Simulation summary

thermal ALD of Mo on Mo(110) from Mo(PhMe)2, then chd, doses: 10 Pa for 2 s then 100 Pa for 10 s, with 5 s purges, chd: 1,3-cyclohexadiene | a mean-field microkinetic model on RPBE//rev-vdW-DF2 (worse than guessing on published processes) (remark: this model missed its lab check; the model has no sink for the precursor's carbon, so any that stays limits growth; no growth of Mo, with solid Mo2C favoured; that may be false, as this functional puts deposition too far uphill) | net number of Mo atoms deposited per unit area per cycle at 100 °C: 0.00 atoms/nm² | net number of Mo atoms deposited per unit area per cycle at 200 °C: 0.00 atoms/nm² | net number of Mo atoms deposited per unit area per cycle at 300 °C: 0.00 atoms/nm² | net number of Mo atoms deposited per unit area per cycle at 400 °C: 0.00 atoms/nm²